DFT results

1. In4AsP3 in Amm2, #38: r²SCAN m_h* (Fröhlich model) 0.44 m_e, electron Fröhlich mass 0.062 m_e
2. CdZnSe2 in R3m, holes: HSE06+SOC thermoelectric power at 300 K and a carrier density of 1e+18 cm⁻³ 421 μV K⁻¹, thermoelectric power at 300 K and a carrier density of 1e+19 cm⁻³ 236 μV K⁻¹, thermoelectric power at 300 K and a carrier density of 1e+20 cm⁻³ 115 μV K⁻¹, thermoelectric power at 300 K and a carrier density of 1e+21 cm⁻³ 42 μV K⁻¹